| Crystal | Symmetry | Theory | Result |
|---|---|---|---|
| Gd3GaC | Pm-3m | optPBE-vdW | electronic density of states near the Fermi level (within about 0.2 eV) 0.496 states/eV per atom; near-EF spin polarization -20.09 %; largest atomic spin magnetic moment 6.801 μ_B |
| Sr2Sn4Te5S | C2/m | DFT-PBEsol | volume 31.6 Å³/atom |